Computed values

According to PBEsol, Ta2HfW5 [P-4m2] has an electronic DOS in a window of about ±0.2 eV centered on the Fermi energy of 0.697 states/eV per atom, a Voigt–Reuss–Hill shear modulus of 97.15 GPa, a Hill-averaged Young's modulus of 258.7 GPa, an elastic stiffness constant C11 of 386.8 GPa, an elastic stiffness constant C12 of 202.5 GPa and an elastic stiffness constant C13 of 187.0 GPa.
According to v2-sregTM, L12 Pt3Ag [Pm-3m] (+1.6% uniaxial strain along [001]) has an electronic DOS in a window of about ±0.2 eV centered on the Fermi energy of 0.920 states/eV per atom and a mean magnitude of the group velocity on the Fermi surface of 4.235 10⁵ m/s.
At the HSE06 level, Ge3C [C2/m, no. 12] shows an electronic DOS in a window of about ±0.2 eV centered on the Fermi energy of 0.025 states/eV per atom.
At the HSE06 level, ordered GaP0.5Sb0.5 [R3m, no. 160] (+2.4% uniaxial strain along [0001], other dimensions held) shows an electronic DOS in a window of about ±0.2 eV centered on the Fermi energy of 0.011 states/eV per atom.